[r2SCAN shifted to the HSE06 gap] La₂MgTiO₆ (R3̄): n_⊥c (λ = 589 nm) = 2.18, real part of the refractive index for E ∥ c at 589 nm = 2.13
[r2SCAN+U+rVV10 shifted to the HSE06 gap] Rb₂WCl₆ (C2/m): 589 nm refractive index for polarization 61° off the c-axis = 1.98, refractive index for 589 nm light polarised at an angle of 26° to the a-axis = 1.99, refractive index along the b axis at 589 nm = 2.00
[r2SCAN+rVV10 shifted to the HSE06 gap] TcH6F12 (R-3): n_⊥c (λ = 589 nm) = 1.56, real part of the refractive index for E ∥ c at 589 nm = 1.53
[r2SCAN shifted to the HSE06 gap] Li2CuPdO4 (P2/m): refractive index for 589 nm light polarised at an angle of 30° to the a-axis = 2.45, refractive index along the b axis at 589 nm = 2.70, 589 nm refractive index for polarization 59° off the c-axis = 2.76
[r2SCAN shifted to the HSE06 gap] KVOF₄ (P2₁/c): refractive index for 589 nm light polarised at an angle of 25° to the a-axis = 1.62, refractive index along the b axis at 589 nm = 1.64, 589 nm refractive index for polarization 20° off the c-axis = 1.72
[r2SCAN+rVV10 shifted to the HSE06 gap] GeS (P4/m): n_⊥c (λ = 589 nm) = 3.36, real part of the refractive index for E ∥ c at 589 nm = 3.05 [experiment: GeS (Pnma): refractive index 3.5 (single crystal, 298 K, zero-frequency limit, electronic part only)]
[r2SCAN shifted to the HSE06 gap] AgRuO₄ (P1̄): index of refraction at 39° to the b-axis for a wavelength of 589 nm = 1.87, 589 nm refractive index for polarization 17° off the c-axis = 3.02, refractive index for 589 nm light polarised at an angle of 40° to the a-axis = 3.71
[r2SCAN shifted to the HSE06 gap] Na₂Li₃AuO₄ (C2/m): 589 nm refractive index for polarization 28° off the c-axis = 1.70, refractive index along the b axis at 589 nm = 1.99, refractive index for 589 nm light polarised at an angle of 46° to the a-axis = 2.04
[r2SCAN+U shifted to the HSE06 gap] Y2NiB4O10 (P21/c): refractive index along the b axis at 589 nm = 1.82, 589 nm refractive index for polarization 40° off the c-axis = 1.83, refractive index for 589 nm light polarised at an angle of 41° to the a-axis = 1.86
[r2SCAN+U shifted to the HSE06 gap] SrCaMnGaO₅ (C2): refractive index at 589 nm normal to the bc plane = 1.91, refractive index along the b axis at 589 nm = 2.02, real part of the refractive index for E ∥ c at 589 nm = 2.04
[r2SCAN+rVV10 shifted to the HSE06 gap] C₁₂H₂₀Cl₂N₂O₂Pd (P2₁): refractive index along the b axis at 589 nm = 1.67, refractive index for 589 nm light polarised at an angle of 41° to the a-axis = 1.76, 589 nm refractive index for polarization 26° off the c-axis = 1.81
[r2SCAN+rVV10 shifted to the HSE06 gap] Li₃Sr₂PaSe₆ (C2/m): refractive index along the b axis at 589 nm = 2.48, refractive index for 589 nm light polarised at an angle of 9° to the a-axis = 2.48, refractive index at 589 nm approximately along c* = 2.49
[r2SCAN+rVV10 shifted to the HSE06 gap] Pb₄I₃Br₅ (P3m1): n_⊥c (λ = 589 nm) = 2.47, real part of the refractive index for E ∥ c at 589 nm = 2.38
[r2SCAN+U+rVV10 shifted to the HSE06 gap] CsScCrCl6 (C2): 589 nm refractive index for polarization 42° off the c-axis = 1.66, refractive index for 589 nm light polarised at an angle of 45° to the a-axis = 1.70, refractive index along the b axis at 589 nm = 1.70
[r2SCAN+rVV10 shifted to the HSE06 gap] NaMgSbS₃ (P2₁/m): refractive index for 589 nm light polarised at an angle of 30° to the a-axis = 3.16, refractive index along the b axis at 589 nm = 3.35, 589 nm refractive index for polarization 31° off the c-axis = 3.47
[r2SCAN shifted to the HSE06 gap] LuYV₂O₈ (I4̄m2): n_⊥c (λ = 589 nm) = 2.04, real part of the refractive index for E ∥ c at 589 nm = 2.22
[r2SCAN shifted to the HSE06 gap + SOC] NaAuO (I4/mmm): n_⊥c (λ = 589 nm) = 2.52, real part of the refractive index for E ∥ c at 589 nm = 2.24
[r2SCAN+rVV10 shifted to the HSE06 gap] C₁₄H₉N₃O₃ (P2₁): 589 nm refractive index for polarization 43° off the c-axis = 1.82, refractive index along the b axis at 589 nm = 1.99, refractive index for 589 nm light polarised at an angle of 39° to the a-axis = 2.04
[r2SCAN shifted to the HSE06 gap] Ca2Ga2GeO7 (P21): refractive index along the b axis at 589 nm = 1.75, real part of the refractive index for E ∥ c at 589 nm = 1.75, refractive index at 589 nm for light polarized along a = 1.79
[r2SCAN+U shifted to the HSE06 gap] LiCaMnF₆ (C2/c): 589 nm refractive index for polarization 29° off the c-axis = 1.47, refractive index along the b axis at 589 nm = 1.48, refractive index for 589 nm light polarised at an angle of 30° to the a-axis = 1.53
[r2SCAN+rVV10 shifted to the HSE06 gap] Tl₃Pm₂YSe₆ (C2/m): refractive index along the b axis at 589 nm = 2.97, refractive index at 589 nm for light polarized along a = 2.97, RI (λ = 589 nm, ⊥ ab plane) = 3.05
[r2SCAN shifted to the HSE06 gap] KGeH₂ (P1): refractive index for 589 nm light polarised at an angle of 13° to the a-axis = 2.08, index of refraction at 35° to the b-axis for a wavelength of 589 nm = 2.13, 589 nm refractive index for polarization 48° off the c-axis = 2.67
[r2SCAN+rVV10 shifted to the HSE06 gap] NaCa3Sb2H (Immm): refractive index at 589 nm for light polarized along a = 3.44, refractive index along the b axis at 589 nm = 3.24, real part of the refractive index for E ∥ c at 589 nm = 3.16
[r2SCAN shifted to the HSE06 gap] BaB₄S₇ (Pmn2₁): refractive index at 589 nm for light polarized along a = 2.52, refractive index along the b axis at 589 nm = 2.49, real part of the refractive index for E ∥ c at 589 nm = 2.53
[r2SCAN shifted to the HSE06 gap] Na₂ScCrS₄ (P2/m): RI (λ = 589 nm, ⊥ ab plane) = 2.46, refractive index at 589 nm for light polarized along a = 2.78, refractive index along the b axis at 589 nm = 2.80
[r2SCAN shifted to the HSE06 gap] BaMg₂N₂ (P3̄m1): n_⊥c (λ = 589 nm) = 2.61, real part of the refractive index for E ∥ c at 589 nm = 2.78
[r2SCAN+rVV10 shifted to the HSE06 gap] CsCmTe₂ (P6₃/mmc): n_⊥c (λ = 589 nm) = 3.03, real part of the refractive index for E ∥ c at 589 nm = 2.68
[r2SCAN+rVV10 shifted to the HSE06 gap] K₂CuAuCl₆ (I4/mmm): n_⊥c (λ = 589 nm) = 0.75, real part of the refractive index for E ∥ c at 589 nm = 2.34
[r2SCAN shifted to the HSE06 gap] NaPr₂(SO₄)₂F₃ (C2/c): refractive index for 589 nm light polarised at an angle of 31° to the a-axis = 1.66, refractive index along the b axis at 589 nm = 1.66, 589 nm refractive index for polarization 57° off the c-axis = 1.68
[r2SCAN shifted to the HSE06 gap + SOC] Cs₂US₂Cl₄ (C2/m): 589 nm refractive index for polarization 32° off the c-axis = 1.92, refractive index along the b axis at 589 nm = 1.93, refractive index for 589 nm light polarised at an angle of 32° to the a-axis = 2.28
[r2SCAN+rVV10 shifted to the HSE06 gap] RbPaAs₂ (R3̄m): n_⊥c (λ = 589 nm) = 5.34, real part of the refractive index for E ∥ c at 589 nm = 3.14
[r2SCAN shifted to the HSE06 gap] X2-Lu2SiO5 (C2/c): refractive index along the b axis at 589 nm = 1.81, refractive index at 589 nm normal to the bc plane = 1.82, real part of the refractive index for E ∥ c at 589 nm = 1.84 [experiment: refractive index 1.82, refractive index 1.82 (mean index)]